Calculated properties

Compound & Space group & Case & Theory & Remark & Result \\
\hline
Co2Pt & P-3m1 & - & r2SCAN+rVV10 & - & net magnetic moment 1.34 μB per atom \\
GaAlS2Se & Cm & -0.5% (100) biaxial strain & HSE12 & without LO-TO splitting & highest zone-center phonon frequency 507 cm⁻¹ \\